DFT results

KGaSe2 (C2/c) | WC | E_form -0.9 eV per atom
rhombohedral InAl₄P₂Sb₃ (R3m) | DFT (PBEsol) | V/N 26 Å³ per atom
trigonal NaTlS (P3m1) | PET-OMat-S (machine-learned potential) | shear modulus (VRH average) 2.96 GPa | VRH-averaged elastic modulus E 7.95 GPa | elastic constant C11 23.72 GPa | elastic constant C12 6.69 GPa | elastic constant C13 2.12 GPa | elastic constant C33 12.37 GPa
trigonal PbCdSnS₃ (P3m1) | DFT (r2SCAN) | E_form -0.6 eV per atom
Ga8TeSe7 (P3m1), +1.5% uniaxial strain along [11-20], other dimensions held | r2SCAN+D3(BJ) (remark: without LO-TO splitting) | highest phonon wavenumber at q = 0 (without LO–TO splitting) 304 cm⁻¹
cubic Ti₂CoSi (F-43m) | DFT-LDA | θ_D^el 416.9 K
rhombohedral AgGeP (R3m) | r2SCANh | calculated minimum vertical band gap 1.967 eV
monoclinic Cu₂ZnSiSe₂Te₂ (C2) | DFT-LDA | hole effective mass (harmonic mean over directions) 0.172 m0